First-principles data

- gaseous Fe(CO)3(py)⁻, doublet, anion of: tricarbonyl(pyridine)iron: ωB97X-D3(BJ) Hirshfeld partial charge on iron -0.01 e, charge per CO ligand (Hirshfeld) -0.18 e, Hirshfeld charge on the pyridine ligand -0.46 e, Fe Hirshfeld spin population 1.84, spin population of each coordinated CO from Hirshfeld analysis -0.03, Hirshfeld spin population of the py ligand -0.73